HSE06 hybrid DFT run on interstitial H defect in the near-interface region of model 2 of the SiO2/Si(001) stack, depth 1.4 Å in Si (interface 1), bonded to 2 Si in charge state +1 and to 1 Si in charge state -1 (remark: one site in one model; includes a wider rearrangement of the stack; this method missed its lab check) finished: transition level above valence band of Si (+1/0) = 0.56 eV, transition level below conduction band of Si (+1/0) = 0.57 eV, transition level above valence band of amorphous SiO2 (+1/0) = 4.32 eV, transition level below conduction band of amorphous SiO2 (+1/0) = 3.15 eV, transition level above valence band of Si (0/-1) = 0.91 eV, transition level below conduction band of Si (0/-1) = 0.22 eV
TASK run on silicon vacancy near the interface of HfO2/SiO2 on the (110) surface of Si, 0.6 Å into the Si from interface 4, the lower (110) face of Si against SiO2, at a site bonded to 1 O + 3 Si (remark: one site in one model; one charge is only metastable; the defect moves or rebonds away from this site; includes a wider rearrangement of the stack; not converged with the cell's size; the same calculation in HSE06 missed its lab check) finished: transition level above valence band of Si (+2/0) = -0.06 eV, transition level above valence band of Si (+1/0) = -0.17 eV, transition level above valence band of Si (0/-2) = 1.23 eV, transition level above valence band of Si (-1/-2) = 1.24 eV